DFT results

Formula	Space group	System	Theory	Result
B19 WIr	-	[001] axis strained uniaxially by +2.4%	r2SCAN	longest distance from Ir to its first shell of neighbours 2.856 Å; mean transverse strain -0.551 %
W-Ir-Pt-Ag compound W4Ir2PtAg	Pmm2, orthorhombic	ε_biax = +0.5% in the (001) plane	r2SCAN	longest distance from Ir to its first shell of neighbours 2.848 Å; strain normal to the (001) plane -0.357 %
Ca-Mg-Ir compound CaMg2Ir	Cmcm, orthorhombic	ε_biax = -1% in the (001) plane	r2SCAN	longest distance from Ir to its first shell of neighbours 3.008 Å; strain normal to the (001) plane 0.811 %
arsenopyrite-type IrN2	-	ε_biax = -0.75% in the (100) plane	HSE06	longest distance from Ir to its first shell of neighbours 2.094 Å; strain normal to the (100) plane 0.281 %
IrRhSi2	P21/m	-1% biaxial strain in the (010) plane	r2SCAN	longest distance from Ir to its first shell of neighbours 3.207 Å; strain normal to the (010) plane 1.575 %
Ba-Ir-Cu-Al compound Ba2IrCuAl4	Amm2, orthorhombic	ε_biax = +2.4% in the (100) plane	r2SCAN	longest distance from Ir to its first shell of neighbours 2.555 Å; strain normal to the (100) plane -1.389 %
Mg-Ir-Sn compound MgIrSn2	Cmcm, orthorhombic	[001] axis strained uniaxially by -3%	r2SCAN	longest distance from Ir to its first shell of neighbours 2.986 Å; mean transverse strain 1.041 %
IrAuS4 (iridium gold sulfide)	P2/m, monoclinic	ε_biax = +0.75% in the (001) plane	HSE06	longest distance from Ir to its first shell of neighbours 2.376 Å; strain normal to the (001) plane -0.239 %
Ca-Ir-Al compound Ca2Ir2Al	Immm, orthorhombic	-	r2SCAN	longest distance from Ir to its first shell of neighbours 2.605 Å
orthorhombic IrSi	-	[010] axis strained uniaxially by +1.5%	r2SCAN	longest distance from Ir to its first shell of neighbours 2.564 Å; mean transverse strain -0.480 %
Ir2Co3PtAl2	Pmmm	-	r2SCAN	longest distance from Ir to its first shell of neighbours 2.736 Å
Zr2MnIr2CuAl2	Fmm2, orthorhombic	-	r2SCAN	longest distance from Ir to its first shell of neighbours 3.174 Å
PtSn4-type IrSn4	-	[001] axis strained uniaxially by +1%	r2SCAN	longest distance from Ir to its first shell of neighbours 2.774 Å; mean transverse strain -0.230 %
Hf-Ir-Ni compound Hf2Ir3Ni3	Pmmm, orthorhombic	ε_biax = +1.5% in the (010) plane	r2SCAN	longest distance from Ir to its first shell of neighbours 2.758 Å; strain normal to the (010) plane -1.430 %
Ti6Co5Ir	Immm	-1% uniaxial strain along [010]	PBEsol	longest distance from Ir to its first shell of neighbours 2.965 Å; mean transverse strain 0.357 %
Sc-Cr-Ir compound Sc6CrIr5	Immm, orthorhombic	at 6 GPa	r2SCAN	longest distance from Ir to its first shell of neighbours 2.785 Å; change in volume -3.434 %
Ir3B2 (iridium boride)	Imma, orthorhombic	[001] axis strained uniaxially by -1.5%	r2SCAN	longest distance from Ir to its first shell of neighbours 2.311 Å; mean transverse strain 0.435 %
IrSbP	P2_1/c, monoclinic	ε_biax = -0.8% in the (001) plane	HSE06	longest distance from Ir to its first shell of neighbours 2.821 Å; strain normal to the (001) plane 0.428 %
Nb-Ir compound Nb5Ir7	Pmm2, orthorhombic	[010] axis strained uniaxially by +2.4%	r2SCAN	longest distance from Ir to its first shell of neighbours 2.991 Å; mean transverse strain -0.643 %
IrGa2O6 (iridium gallium oxide)	Pnnm, orthorhombic	[100] axis strained uniaxially by +1%	r2SCAN	longest distance from Ir to its first shell of neighbours 1.954 Å; mean transverse strain -0.209 %
IrPt2PdSi4 (iridium platinum palladium silicide)	Pm, monoclinic	[001] axis strained uniaxially by -0.8%	PBEsol	longest distance from Ir to its first shell of neighbours 2.908 Å; mean transverse strain 0.277 %
Sc-Ir-Co-Ga compound Sc2IrCoGa4	Amm2, orthorhombic	ε_biax = +2% in the (001) plane	r2SCAN	longest distance from Ir to its first shell of neighbours 2.893 Å; strain normal to the (001) plane -1.647 %